First-principles data

At the PBEsol level, MgHg6Se6Te (space group R3m) shows an elastic stiffness coefficient c44 of 11.68 GPa, a Hill-averaged Poisson ratio of 0.371, a polycrystalline longitudinal elastic wave velocity vl of 3.017 km/s, a transverse wave speed cT in a polycrystalline solid of 1.367 km/s and an elastic Debye temperature θD of 148.8 K.
According to HSE06, tetragonal MgPt2Al (space group I4/mmm) has a lowest optical phonon frequency at Γ (imaginary shown as negative) of 68.64 1/cm.
According to PBEsol, cubic VNb3 (space group Fm-3m) (on the lattice of TiNb3) has a ρ(300 K) of 28.2 μΩ-cm.
According to DD-RSH-CAM, cubic Au3VTe4 (space group P-43m) (remark: doubtful: differences from other cells or methods may come from unequal k-meshes, smearings or other settings) has a theoretical Eg of 0.94 eV.
At the HSE12s level, hexagonal Au3Ag2In (space group P-6m2) shows a lowest optical phonon frequency at Γ (imaginary shown as negative) of 32.66 1/cm.
According to r²SCAN, rhombohedral B2NSb (space group R3m) (remark: without LO-TO splitting) has a highest optical phonon frequency at Γ of 1122 1/cm.
At the HSEsol+SOC level, tetragonal iridium monosilicide (IrSi) (space group P4/nmm) shows an average DOS within approximately ±0.2 eV of the Fermi level of 0.481 states/eV per atom and a mean Fermi velocity ⟨vF⟩ of 5.728 10⁵ m/s.
At the LDA level, tetragonal Pt4Al (space group I4/m) shows an average DOS within approximately ±0.4 eV of the Fermi level of 0.890 states/eV per atom.